Calculated properties

| formula | symmetry | system | method | net spin on the atom (in its Voronoi cell) [electrons] |
|---|---|---|---|---|
| alpha-quartz SiO2 | P3221 | Hf on Si's site next to interstitial Cu, charge +2, spin 1/2, about C1 symmetry, nucleus: Hf with 4 O at 1.88 to 2.02 Å, part of the defect, 2.97 Å from the atom with the most spin | r2SCAN on HSE06 geometries | -0.004 |